Within SevenNet-0 (machine-learned potential), a neutral Sc antisite on the In site in In1 N3 Sc4 (space group P63/mmc, No. 194) (48-atom cell, from the pure elements) is found to have a defect formation enthalpy ΔHf of 0.4 eV.
A neutral Nb self-interstitial in Ba3 Nb2 O9 Y1 (space group P-3m1, No. 164) (30-atom cell, from the pure elements) was studied in optB88-vdW (remark: doubtful: it includes the strain energy of another functional's geometry), where its defect formation enthalpy ΔHf equals 7.3 eV.
A neutral Mg antisite on the Sc site (site 1 of 2) in Ge1 Mg1 O6 Sc2 (space group R3, No. 146) (40-atom cell, from the pure elements) was studied in PBEsol, where its defect formation enthalpy ΔHf equals 4.7 eV.
A neutral vacancy on the La sublattice in Ca1 La1 P1 Te1 (space group R3m, No. 160) (28-atom cell, from the pure elements) was studied in MS2 (remark: doubtful: it includes the strain energy of another functional's geometry), where its defect formation enthalpy ΔHf equals 7.3 eV.
A neutral Ge antisite on the Ag site in Ag1 Ba4 Ge1 (space group C2/c, No. 15) (24-atom cell, from the pure elements) was studied in MACE-MPA-0 (machine-learned potential), where its defect formation enthalpy ΔHf equals -0.9 eV.
A neutral vacancy on the Ni sublattice in Cu1 Ni2 Sn1 (space group P4/mmm, No. 123) (32-atom cell, from the pure elements) was studied in LDA (remark: doubtful: it includes the strain energy of another functional's geometry), where its defect formation enthalpy ΔHf equals 1.1 eV.
A neutral vacancy on the Fe sublattice (site 5 of 5) in Al1 Fe14 Si1 (space group P4/mmm, No. 123) (32-atom cell, from the pure elements) was studied in MACE-MPA-0 (machine-learned potential), where its defect formation enthalpy ΔHf equals 1.7 eV.
A neutral vacancy on the Ge sublattice (site 1 of 2) in Ge3 N8 Si3 (space group P3, No. 143) (28-atom cell, from the pure elements) was studied in r2SCAN, where its defect formation enthalpy ΔHf equals 9.3 eV.
A neutral Rh antisite on the Pt site in B1 Pt2 Rh4 Sc2 (space group I4/mmm, No. 139) (36-atom cell, from the pure elements) was studied in SevenNet-0 (machine-learned potential), where its defect formation enthalpy ΔHf equals 0.3 eV.
Within PBEsol, a neutral Ca vacancy in Ca2Cu3AlGe4 (space group P-4m2) (30-atom cell, from the pure elements) is found to have a defect formation enthalpy ΔHf of 3.3 eV.
Within HSE06+D3(BJ), a neutral vanadium antisite on the Mo site (next to 6 S) in Mo3 S6 Se2 V1 (space group Cm, No. 8) (24-atom cell, from the pure elements) (remark: doubtful: it includes the strain energy of another functional's geometry) is found to have a defect formation enthalpy ΔHf of -0.5 eV.
Within HSE06, a neutral Br vacancy in Zn2PBr (space group I-42d) (32-atom cell, from the pure elements) (remark: doubtful: it includes the strain energy of another functional's geometry) is found to have a defect formation enthalpy ΔHf of 3.7 eV.